Computed values

Si–B–Li–O glass (20 at.% Si, 10 at.% B, 10 at.% Li and 60 at.% O) | r2SCAN+rVV10 (remark: a learned potential made the glass) | average Z*(B): 2.17 e | average Z*(Li): 1.06 e | average Z*(O): -1.60 e | average Z*(Si): 3.19 e
Sn₁₇.₂In₁₄.₆Ga₄.₈O₆₃.₄ glass | r2SCAN+rVV10 (remark: a learned potential made the glass; this method failed its lab check; its conductivities tend to be low) | thermal conductivity (Allen-Feldman, 600 K): 0.927 W/m-K
amorphous Si2N2O, H on N's site, mean over sites | HSE06 (remark: this method missed its lab check in oxides; a learned potential made the glass; only 3 of 6 sites gave a value) | E_vert(0→+1) referenced to the valence band maximum: 0.72 eV | E_c − E_vert(0→+1): 3.98 eV
B–Si–O glass (21 at.% B, 15.8 at.% Si and 63.2 at.% O) | r2SCAN+rVV10 (remark: a learned potential made the glass) | harmonic specific heat at 500 K: 1.09 J g⁻¹ K⁻¹ | harmonic specific heat at 600 K: 1.18 J g⁻¹ K⁻¹
Si–Al–Zr–O glass (18.9 at.% Si, 14.3 at.% Al, 2.5 at.% Zr and 64.3 at.% O) | r2SCAN+rVV10 (remark: a learned potential made the glass) | volumetric mass density: 2.712 g cm⁻³ | Young's modulus: 88.118 GPa | ⟨CN_cation⟩: 4.299 | average distance between bonded atoms: 1.743 Å | formation energy per atom (E_form): -3.067 eV atom⁻¹
Sn₂₂.₅Zn₁₆.₃O₆₁.₂ glass | r2SCAN+rVV10 (remark: a learned potential made the glass) | average Z*(O): -2.07 e | average Z*(Sn): 4.05 e | average Z*(Zn): 2.22 e
Al₂O₃ glass | r2SCAN+rVV10 (remark: a learned potential made the glass) | harmonic specific heat at 100 K: 0.218 J g⁻¹ K⁻¹ | harmonic specific heat at 150 K: 0.393 J g⁻¹ K⁻¹ | harmonic specific heat at 200 K: 0.549 J g⁻¹ K⁻¹ | harmonic specific heat at 250 K: 0.680 J g⁻¹ K⁻¹ | harmonic specific heat at room temperature: 0.783 J g⁻¹ K⁻¹ | harmonic specific heat at 400 K: 0.927 J g⁻¹ K⁻¹
AsTeS glass (atomic ratio As:Te:S = 23:68:9) | r2SCAN+rVV10 (remark: a learned potential made the glass) | volumetric mass density: 5.308 g cm⁻³ | Young's modulus: 19.138 GPa | average coordination number Z: 2.363 | average distance between bonded atoms: 2.678 Å | formation energy per atom (E_form): 0.097 eV atom⁻¹